DFT results

Crystal	Space group	Case	Functional	Remark	Result
β-arsenic telluride	-	+1.6% biaxial strain in the (0001) plane, other dimensions held	r2SCAN+D3(BJ)	-	energy relative to the unstrained cell 5.206 meV/atom; mean in-plane stress, positive in tension 1.789 GPa
ordered Sn₀.₂₅Ge₀.₇₅	R3m, No. 160	+1.5% biaxial strain in the (0001) plane, other dimensions held	GFN1-xTB (tight binding)	-	energy relative to the unstrained cell 5.293 meV/atom; mean in-plane stress, positive in tension 2.072 GPa
ordered Ge₀.₄Sn₀.₆	R3m, No. 160	+1.5% biaxial strain in the (0001) plane	DFT (LDA)	-	energy relative to the unstrained cell 4.321 meV/atom; mean in-plane stress, positive in tension 1.624 GPa
delta1-molybdenum mononitride	-	+0.75% shear strain between [1-100] and [11-20]	PET-MAD-S 1.6 (machine-learned potential)	-	energy relative to the unstrained cell 0.202 meV/atom; shear stress 0.887 GPa
corundum-type indium sulfide	-	+1% biaxial strain in the (10-10) plane, other dimensions held	PET-MAD-S 1.6+D3(BJ) (machine-learned potential)	-	energy relative to the unstrained cell 2.474 meV/atom; mean in-plane stress, positive in tension 1.747 GPa
ordered LiCl₀.₇₅Br₀.₂₅	Pm3̄m, No. 221	+2.4% biaxial strain in the (001) plane, other dimensions held	PET-OMat-S (machine-learned potential)	-	energy relative to the unstrained cell 4.018 meV/atom; mean in-plane stress, positive in tension 1.396 GPa
Ga₂O₃ (gallium oxide)	R3m, No. 160	-1.5% biaxial strain in the (0001) plane	MACE-MPA-0 (machine-learned potential)	-	energy relative to the unstrained cell 6.715 meV/atom; mean in-plane stress, positive in tension -6.955 GPa
ScInAl₂N₄	R3̄m, No. 166	-3.6% biaxial strain in the (0001) plane	DFT-PBEsol	-	energy relative to the unstrained cell 48.33 meV/atom; mean in-plane stress, positive in tension -22.44 GPa
cubic magnesium peroxide	-	-1% biaxial strain in the (001) plane	r2SCAN+rVV10	-	energy relative to the unstrained cell 2.165 meV/atom; mean in-plane stress, positive in tension -3.305 GPa
MoSiGe	P3₂12, No. 153	-0.75% biaxial strain in the (0001) plane	DFT-PBEsol	-	energy relative to the unstrained cell 1.905 meV/atom; mean in-plane stress, positive in tension -2.955 GPa
ZnMoN2	P63/mmc	-0.5% biaxial strain in the (0001) plane	DFT-r2SCAN	-	energy relative to the unstrained cell 1.083 meV/atom; mean in-plane stress, positive in tension -3.440 GPa
τ-manganese aluminum	P4/mmm, No. 123	+1% uniaxial strain along [100], other dimensions held	HISS	doubtful	energy relative to the unstrained cell 0.957 meV/atom; uniaxial stress, positive in tension 1.748 GPa
SrAg2Ga	R-3m	+1.6% uniaxial strain along [1-100], other dimensions held	DFT-r2SCAN	doubtful	energy relative to the unstrained cell 1.827 meV/atom
InAlPAs	Pmm2	+1.5% uniaxial strain along [001]	rMS-RPBEl	-	energy relative to the unstrained cell 1.163 meV/atom; uniaxial stress, positive in tension 0.996 GPa
ordered GaAs₀.₅Sb₀.₅	P4̄m2, No. 115	+2.25% biaxial strain in the (001) plane	PET-OMAD-S+D3(BJ) (machine-learned potential)	-	energy relative to the unstrained cell 6.090 meV/atom; mean in-plane stress, positive in tension 1.728 GPa
SO₃ (sulfur trioxide)	P2₁/c, No. 14	+2.25% biaxial strain in the (001) plane, other dimensions held	rVV10	-	energy relative to the unstrained cell 2.012 meV/atom; mean in-plane stress, positive in tension 0.997 GPa
Pb₂MgSSe₂	Imm2, No. 44	+0.75% uniaxial strain along [100]	DFT-PBEsol	-	energy relative to the unstrained cell 0.310 meV/atom; uniaxial stress, positive in tension 0.532 GPa
Li₂AgBiBr₆	R3, No. 146	+3% biaxial strain in the (0001) plane	DFT-PBEsol	-	energy relative to the unstrained cell 5.512 meV/atom; mean in-plane stress, positive in tension 1.071 GPa
In2NAs	P-4m2	-0.8% biaxial strain in the (001) plane	PET-OMAD-S (machine-learned potential)	-	energy relative to the unstrained cell 1.037 meV/atom; mean in-plane stress, positive in tension -0.905 GPa
ordered SnSe₀.₇₅Te₀.₂₅	R3̄m, No. 166	+1.5% biaxial strain in the (0001) plane	DFT-r2SCAN	-	energy relative to the unstrained cell 3.026 meV/atom; mean in-plane stress, positive in tension 1.111 GPa
PtS₂ (platinum disulfide)	P6₃mc, No. 186	+1.6% biaxial strain in the (0001) plane	rev-vdW-DF2	-	energy relative to the unstrained cell 5.985 meV/atom; mean in-plane stress, positive in tension 3.223 GPa
rock-salt lead selenide	-	+1.2% biaxial strain in the (110) plane	DFT (LDA)	-	energy relative to the unstrained cell 2.606 meV/atom; mean in-plane stress, positive in tension 1.243 GPa
RbBrF₂	P6₃/mmc, No. 194	+2% biaxial strain in the (0001) plane, other dimensions held	SevenNet-0 (machine-learned potential)	-	energy relative to the unstrained cell 1.973 meV/atom; mean in-plane stress, positive in tension 0.547 GPa
L12 TaCo3	Pm-3m	+1.5% biaxial strain in the (001) plane, other dimensions held	EAM (force field)	-	energy relative to the unstrained cell 8.118 meV/atom; mean in-plane stress, positive in tension 6.803 GPa
ordered MgS₀.₅Te₀.₅	P3m1, No. 156	-3% uniaxial strain along [0001], other dimensions held	PET-OMat-S (machine-learned potential)	-	energy relative to the unstrained cell 5.437 meV/atom; uniaxial stress, positive in tension -2.046 GPa
Ga3AlPAs3	Pmm2	+0.5% biaxial strain in the (001) plane	GFN1-xTB (tight binding)	-	energy relative to the unstrained cell 0.300 meV/atom; mean in-plane stress, positive in tension 0.412 GPa
InGaAl3P5	Imm2	-0.5% biaxial strain in the (001) plane	DFT-r2SCAN	-	energy relative to the unstrained cell 0.442 meV/atom; mean in-plane stress, positive in tension -0.664 GPa
CaCo₂O₆	P3̄1m, No. 162	+2.25% uniaxial strain along [11-20], other dimensions held	PET-OMat-S (machine-learned potential)	-	energy relative to the unstrained cell 3.328 meV/atom; uniaxial stress, positive in tension 3.960 GPa
La₄S₂TeSeH₄	C2/m, No. 12	+0.8% biaxial strain in the (001) plane	DFT-r2SCAN	-	energy relative to the unstrained cell 1.266 meV/atom; mean in-plane stress, positive in tension 1.264 GPa
CdZn₄Se₂Te₃	R3m, No. 160	-1% uniaxial strain along [1-100]	PET-OMat-S (machine-learned potential)	-	energy relative to the unstrained cell 0.458 meV/atom; uniaxial stress, positive in tension -0.527 GPa
delafossite YCuO2	R-3m	+3% shear strain between [11-20] and [1-100]	DFT (LDA)	-	energy relative to the unstrained cell 2.621 meV/atom; shear stress 1.851 GPa
anti-CdI2-type dititanium oxide	-	+1.5% shear strain between [11-20] and [1-100]	PET-OMat-S (machine-learned potential)	-	energy relative to the unstrained cell 0.830 meV/atom; shear stress 1.514 GPa